{"formula": "zinc-blende BAs", "case": "interstitial tungsten diffusion, charge state 0", "xc": "CCSD(T) embedded in RPA+", "remark": "In r2SCAN the search met a form with two or more host atoms on other elements' sites, 2.8 eV under the path's top; r2SCAN's value in the smaller cell, where this and the later corrections are taken, differs from the larger cell's by 0.29 eV; The region's orbitals weren't clearly set apart from the rest in both structures, so the two regions may not be alike; The program warned of embedding_orbital_count_uncertain; this method missed its lab check", "3D migration barrier [eV]": 3.43}